formula & theory & surface grafting energy [eV per site] & ionization potential (IP) [eV] & surface electron affinity [eV] \\
\hline
C-face 3C-SiC(111) terminated with 2/3 ML CN and 1/3 ML As under +2.5% strain & LDA & -0.00665 & 9.94 & 8.78 \\